DD-r2SCAN gives Li_Ga–Sn_Ga in beta-Ga2O3 (No. 12) (in its lowest form at each charge) (remark: the supercell may bias an open shell's anisotropy; not checked against measurements) a lowest principal value of the elastic dipole (positive if it expands the crystal) (charge +1, Fermi level at the valence band top) of 7.8 eV, a middle principal value of the elastic dipole (positive if it expands the crystal) (charge +1, Fermi level at the valence band top) of 9.2 eV and a highest principal value of the elastic dipole (positive if it expands the crystal) (charge +1, Fermi level at the valence band top) of 13.5 eV.